[r2SCAN+rVV10] NiIr7 [P-6m2]: volume per atom = 13.7 Å3/atom
[HSE06 with spin-orbit coupling] CaBiO2Br [Cmcm]: Eg^dir − Eg (HSE06+SOC) = 0.23 eV
[r²SCAN] LiDyTi2O6 [Pmc21]: highest piezoelectric coupling k² for thickness-longitudinal vibration = 22.6 %, highest longitudinal piezoelectric charge constant = 23.4 pC/N, highest longitudinal piezoelectric stress constant = 3.55 C m⁻², largest transverse piezoelectric stress coefficient e31,f of a film clamped in plane = 1.95 C m⁻², g33,max = 78.8 mV m/N, maximum piezoelectric energy-harvesting FOM (e31,f)²/(ε_0ε_r) = 13.4 GPa
[r2SCAN+rVV10] K2Ba2Pt [R3m]: E_form = -0.34 eV per atom
[r2SCAN, from the Fermi surface] NbRh2B2 [P31]: ⟨ωp⟩ = 1.79 eV
[r2SCAN+rVV10] Sc2NCl2 [R-3m]: volume per atom = 17.0 Å3/atom
[r²SCAN] TlAuS [Pmma]: r2SCAN electron-phonon coupling constant λ at a doping of 0.1 electrons per atom = 0.81, r2SCAN logarithmically averaged phonon energy ħω_log with 0.1 added electrons per atom = 4.4 meV, superconducting critical temperature Tc at an electron doping of 0.1 per atom (anisotropic theory, r2SCAN) = 2.3 K, SC transition temperature (r2SCAN, electron-doped, 0.1 e⁻/atom) = 2.2 K
[HSE06] Sm4O4S3 [Amm2] (remark: 4f levels left out): theoretical E_gap = 3.19 eV